DFT results

an extra Ru atom in amorphous Hf2Si2O5N2, charge +1, mean over cells
functional: r2SCAN+rVV10 on r2SCAN geometries
remark: not checked against measurements; a learned potential made the glass; a lower path may be missing; an electronic state is unsure
Em (10 Å, from lowest-energy site): 2.30 eV

extra Ti atom in organosilicate glass (SiCOH) with one methyl group to each Si, charge state q = +1, arithmetic mean over cells
functional: DFT (r2SCAN)
remark: not checked against measurements; the glass is a bond-switching model; a saddle is unconfirmed; an electronic state is unsure; a lower path may be missing
Em (10 Å, from lowest-energy site): 1.95 eV

an extra Rh atom in amorphous Ta2O5, charge 0, mean over cells
functional: PBEsol on r2SCAN geometries
remark: not checked against measurements; a learned potential made the glass
Em (10 Å, from lowest-energy site): 1.23 eV

an extra Ir atom in densified amorphous SiO2, charge 0, mean over cells
functional: PBEsol on r2SCAN geometries
remark: not checked against measurements; the glass is a bond-switching model
Em (10 Å, from lowest-energy site): 1.86 eV